DFT (r2SCAN) predicts that rhombohedral LiAuH2 (space group #166) has a computed VBM–CBM gap of 0.73 eV.

hybrid DFT (HSE06) predicts that monoclinic Al6PAs2Sb3 (space group #8) has a computed VBM–CBM gap of 1.56 eV.

hybrid DFT (HSE06) gives tetragonal Y4HfN5 (110) (space group #87) (10.7 Å film) a computed VBM–CBM gap of 0.00 eV.

HSE03 predicts that a film, in (100) orientation, of YMn2GeSi (about 8 Å thick) has a computed VBM–CBM gap of 0.00 eV.